r2SCAN+rVV10 predicts that the reaction Hf-O + NH3 → Hf-NH2 + H-O of one molecule with one Hf-O bond in HfSiO₄ in the amorphous state (at one 2.07 Å bond picked as typical, with the attacked Hf bonded to 6 O, and the leaving O to 1 Si and 2 Hf at angles of 100° and 141° to the bond, with the molecule beside it, before it reacts) (remark: a learned potential made the glass) has a Hf(attacked)–O(leaving) distance of 2.08 Å, a Hf–N distance (attacked atom to the molecule's N) of 2.30 Å, a N(molecule)–H(transferred) distance of 1.02 Å and a d(O_leaving–H_transferred) of 2.50 Å.
r2SCAN+rVV10 gives the reaction Hf-O + HF → Hf-F + H-O of one molecule with one Hf-O bond in HfO₂ in the amorphous state (product state at one 2.08 Å bond chosen for a low-energy transition state, attacked Hf bonded to 6 O, leaving O bonded to 3 Hf at 106° and 147° to that bond) (remark: a learned potential made the glass; other bonds change too; the molecule falls apart with no barrier; the attacked bond doesn't fully break) a Hf(attacked)–O(leaving) distance of 2.24 Å, a Hf–F distance (attacked atom to the molecule's F) of 2.04 Å, a F(molecule)–H(transferred) distance of 3.75 Å and a d(O_leaving–H_transferred) of 0.99 Å.
r2SCAN+rVV10 predicts that the reaction Hf-O + HF → Hf-F + H-O of one molecule with one Hf-O bond in Hf₂Si₂O₅N₂ in the amorphous state (at one 2.23 Å bond picked as typical, with the attacked Hf bonded to 3 O and 2 N, and the leaving O to 1 Si and 2 Hf at angles of 117° and 129° to the bond, in the product) (remark: a learned potential made the glass; other bonds change too; the molecule falls apart with no barrier) has a Hf(attacked)–O(leaving) distance of 3.35 Å, a Hf–F distance (attacked atom to the molecule's F) of 2.03 Å, a F(molecule)–H(transferred) distance of 3.27 Å and a d(O_leaving–H_transferred) of 1.04 Å.
r2SCAN+rVV10 gives the reaction Hf-O + H2O → Hf-OH + H-O of one molecule with one Hf-O bond in HfAl₂O₅ in the amorphous state (at one 2 Å bond picked as typical, with the attacked Hf bonded to 7 O, and the leaving O to 1 Al and 2 Hf at angles of 103° and 121° to the bond, with the molecule beside it, before it reacts) (remark: a learned potential made the glass) a Hf(attacked)–O(leaving) distance of 2.02 Å, a Hf–O distance (attacked atom to the molecule's O) of 2.20 Å, an O(molecule)–H(transferred) distance of 1.00 Å and a d(O_leaving–H_transferred) of 3.43 Å.